SnIrLa [P-62m], (10-10)-oriented surface, 6.4 Å thick layer by DFT-r2SCAN → mean density of states in a window of roughly ±0.2 eV centred on EF 0.696 states/eV per atom
SnAgBaNaSe4 [I-4], (100)-oriented surface, 14.8 Å thick layer by optB88-vdW → calculated minimum direct band gap 1.124 eV